Calculated properties

formula & space group & case & theory & remark & result \\
\hline
Ba$_{24}$YSc$_{23}$O$_{60}$ & Pm, no. 6 & - & DFT (r2SCAN) & - & mass density 5.26 g cm⁻³; energy relative to the most stable decomposition products 22 meV atom⁻¹; cohesion energy 6.35 eV per atom \\
PbCd$_2$I$_6$ & R$\bar{3}$, no. 148 & - & r2SCAN+rVV10 & - & magnetization M 0.00 μB per atom \\
Cu$_2$HgSnSe$_3$S & Cm, no. 8 & - & hybrid DFT (HSE06) & - & calculated E$_{gap}$ 0.47 eV \\
Sc3Ir2Cu & P-3m1 & - & DFT (r2SCAN) & 40% if the elements aren't told apart & relative area of the most exposed facet family in the Wulff construction 23 % \\
RuPt$_2$ & Immm, no. 71 & - & DFT (r2SCAN) & - & magnetization M 0.48 μB per atom \\
Y$_2$NbCo$_2$ & Immm, no. 71 & (011) surface plane & DFT (r2SCAN) & - & specific surface energy 1.41 J/m^2 \\
SrPbGeO$_5$ & P$\bar{1}$, no. 2 & - & DFT (r2SCAN) & - & E$_f$ -1.95 eV per atom \\
glaserite-type Rb$_3$NaRu$_2$O$_8$ & - & - & DFT (r2SCAN) & - & mass density 4.03 g cm⁻³; energy relative to the most stable decomposition products 1 meV atom⁻¹; cohesion energy 4.23 eV per atom \\
Y$_4$CuTe$_3$ & R$\bar{3}$m, no. 166 & neutral missing Cu atom, Cu-rich conditions & r2SCAN+rVV10 & - & defect formation energy 0.50 eV \\
Ta$_2$NiRh$_5$ & Pbam, no. 55 & - & DFT (r2SCAN) & - & magnetization M 0.00 μB per atom \\
Mg$_2$ZnSeS$_2$ & Cmc2$_1$, no. 36 & (110) surface plane & the study of adsorption in HSE06+D4 (starting from r2SCAN's structures) & - & energy of adsorption of hydrogen from D4-corrected HSE06 1.99 eV \\
LaCeN$_2$ & R$\bar{3}$m, no. 166 & - & DFT (r2SCAN) & the magnetic order is undecided & maximum atomic magnetic moment μ$_{max}$ 0.47 Bohr magnetons; saturation magnetisation μ_0M_s 0.00 T; abs(P(E$_F$)) 0.00 %; energetic preference for ferromagnetism over the lowest-lying alternative ordering -2 meV per magnetic atom \\